Computed values

Au$_2$Ag$_3$Mg$_4$ [C2/m] by r2SCAN meta-GGA => computed electronic band gap E$_g$ with SOC included 0.00 eV
TaBaRbO$_4$ [P2$_1$/m] by HSE06 hybrid DFT => computed band gap 5.18 eV
RbEu2F7 [Cmmm] by r2SCAN meta-GGA => principal component of the electric field gradient at the rubidium site -3.89 ×10²¹ V/m², EFG asymmetry parameter η at the Rb site 0.88, unsigned quadrupole coupling constant (QCC) of Rb 12.6 MHz, highest Rb NQR frequency 7.04 MHz
TiAcCsS$_4$ [P2$_1$/m] by r2SCAN+rVV10 => average Bader charge of Cs 0.83 e, average Bader charge of Ac 2.10 e, average Bader charge of Ti 1.77 e, average Bader charge of S -1.17 e